Calculated properties

| formula | system | functional | remark | thermochemical threshold energy at 0 K [eV] |
|---|---|---|---|---|
| gas-phase electron-impact dissociative ionization e + MoI2 → MoI⁺ + I + 2e | - | PBE0-D3(BJ)//ωB97X-D3(BJ) | not checked against measurements; includes a large, rough spin-orbit shift | 10.41 |
| the gas-phase dissociative electron attachment e⁻ + SF3Br → SF3⁻ + Br | - | r2SCAN-D4//ωB97X-D3(BJ) | not checked against measurements | -0.85 |
| the gas-phase ion-pair formation e⁻ + RhCl(PF3)2 → Rh(PF3)2⁺ + Cl⁻ + e⁻ | - | PBE0-D3(BJ)//ωB97X-D3(BJ) | not checked against measurements | 7.65 |
| gas-phase dissociative electron attachment e⁻ + SiMe(NCO) → SiMe + NCO⁻ | - | B2GP-PLYP-D3(BJ)//ωB97X-D3(BJ) | not checked against measurements | 1.31 |
| the gas-phase dissociative electron attachment e⁻ + AsH → As⁻ + H | - | r2SCAN-D4//ωB97X-D3(BJ) | not checked against measurements | 1.98 |
| gas-phase dissociative ionization e⁻ + HfCl3(Me-amd) → HfCl2(Me-amd)⁺ + Cl + 2 e⁻ | Me-amd: N,N'-dimethylacetamidinato | PBE0-D3(BJ)//ωB97X-D3(BJ) | not checked against measurements | 10.56 |
| gas-phase dissociative electron attachment e⁻ + GaMe2(NSi2H6) → GaMe2⁻ + NSi2H6 | - | B2GP-PLYP-D3(BJ)//ωB97X-D3(BJ) | not checked against measurements | 3.50 |
| the gas-phase dissociative ionization e⁻ + CF3OCF=CF2 → CF3OCCF2 + F⁺ + 2 e⁻ | parent molecule: perfluoro(methyl vinyl ether) | B2GP-PLYP-D3(BJ)//ωB97X-D3(BJ) | this method's mean absolute error is over its lab check's limit | 22.56 |
| gas-phase negative ion formation via e⁻ + GeHI3 → GeHI2⁻ + I | - | CCSD(T)//ωB97X-D3(BJ) | not checked against measurements | -0.75 |
| the gas-phase dissociative electron attachment e⁻ + Rh(NH2) → Rh + NH2⁻ | - | B2GP-PLYP-D3(BJ)//ωB97X-D3(BJ) | not checked against measurements; a ground state's spin is unsure; an atom's spin-orbit lowering may be too small | 1.84 |
| gas-phase dissociative ionization e⁻ + GaMe2(SH) → GaMe(SH)⁺ + CH3 + 2 e⁻ | - | ωB97M-V//ωB97X-D3(BJ) | not checked against measurements | 9.78 |
| gas-phase dissociative ionization e⁻ + GaMe2(OSiH3) → GaMe2 + SiH3O⁺ (rearranged) + 2 e⁻ | - | ωB97M-V//ωB97X-D3(BJ) | not checked against measurements | 11.01 |
| electron-attachment-induced cleavage of vapor-phase C5F10O into neutral (CF3)2CFC(O)CF2 and the atomic fluorine anion | parent molecule: perfluoro(3-methyl-2-butanone) | ωB97M-V//ωB97X-D3(BJ) | not checked against measurements | 1.43 |
| the gas-phase dissociative electron attachment e⁻ + InH3(AsH3) → InH2(AsH3) + H⁻ | - | CCSD(T)//ωB97X-D3(BJ) | not checked against measurements | 2.37 |
| the gas-phase ion-pair formation e⁻ + ZrEtCl3 → ZrEtCl2⁺ + Cl⁻ + e⁻ | - | r2SCAN-D4//ωB97X-D3(BJ) | not checked against measurements | 8.27 |
| gas-phase dissociative electron attachment e⁻ + ZnMe(NHMe) → ZnMe⁻ + NHMe | - | ωB97M-V//ωB97X-D3(BJ) | not checked against measurements | 2.44 |
| gas-phase ion-pair formation e⁻ + Zr(NH2)2(NMe2)2 → Zr(NH2)2(NMe2)⁺ + NMe2⁻ + e⁻ | - | PBE0-D3(BJ)//ωB97X-D3(BJ) | not checked against measurements | 8.66 |
| gas-phase electron-impact dissociative ionization e + SiH2Br → SiHBr⁺ + H + 2e | - | r2SCAN-D4//ωB97X-D3(BJ) | not checked against measurements | 11.49 |
| the gas-phase dissociative ionization e⁻ + SeF4 → SeF3 + F⁺ + 2 e⁻ | - | CCSD(T)//ωB97X-D3(BJ) | not checked against measurements | 21.31 |
| gas-phase dissociative electron attachment e⁻ + GeMe2(OMe) → GeMe(OMe) + CH3⁻ | - | B2GP-PLYP-D3(BJ)//ωB97X-D3(BJ) | not checked against measurements | 1.55 |
| gas-phase electron-impact dissociative ionization e + CoOF2 → CoOF⁺ + F + 2e | - | PBE0-D3(BJ)//ωB97X-D3(BJ) | not checked against measurements; a ground state's spin is unsure | 13.90 |
| electron-induced heterolytic cleavage C2F6 → C2F5⁺ + F⁻ in the gas phase | parent molecule: hexafluoroethane | ωB97M-V//ωB97X-D3(BJ) | not checked against measurements | 11.18 |
| the gas-phase dissociative electron attachment e⁻ + AsH2Ph → AsH2⁻ + Ph | - | ωB97M-V//ωB97X-D3(BJ) | not checked against measurements | 1.92 |
| gas-phase EI fragmentation pathway AsH(SiH3) + e⁻ → As(SiH3) + H⁺ + 2e⁻ | - | PBE0-D3(BJ)//ωB97X-D3(BJ) | not checked against measurements | 16.50 |
| gas-phase dissociative ionization e⁻ + Et2O → OEt + C2H5⁺ + 2 e⁻ | parent molecule: diethyl ether | r2SCAN-D4//ωB97X-D3(BJ) | a structure keeps a stray imaginary mode | 11.47 |
| the gas-phase ion-pair formation e⁻ + SiCpMe → SiCp⁺ + CH3⁻ + e⁻ | - | ωB97M-V//ωB97X-D3(BJ) | not checked against measurements | 7.74 |
| gas-phase DI process e⁻ + IrH(CO) → 2e⁻ + IrH⁺ + CO | - | PBE0-D3(BJ)//ωB97X-D3(BJ) | not checked against measurements; includes a large, rough spin-orbit shift | 11.36 |
| gas-phase dissociative ionization e⁻ + SiH2(NMe3) → SiH2⁺ + NMe3 + 2 e⁻ | - | ωB97M-V//ωB97X-D3(BJ) | not checked against measurements | 10.41 |
| the gas-phase ion-pair formation e⁻ + WSCl4 → WSCl3⁺ + Cl⁻ + e⁻ | - | r2SCAN-D4//ωB97X-D3(BJ) | not checked against measurements | 7.09 |
| gas-phase dissociative ionization e⁻ + LuMe → Lu⁺ + CH3 + 2 e⁻ | - | r2SCAN-D4//ωB97X-D3(BJ) | not checked against measurements | 8.80 |
| the gas-phase dissociative ionization e⁻ + AlHMeCl → AlMeCl + H⁺ + 2 e⁻ | - | ωB97M-V//ωB97X-D3(BJ) | not checked against measurements | 17.08 |
| the gas-phase dissociative ionization e⁻ + Co(O2CH) → Co⁺ + O2CH + 2 e⁻ | - | CCSD(T)//ωB97X-D3(BJ) | not checked against measurements | 11.69 |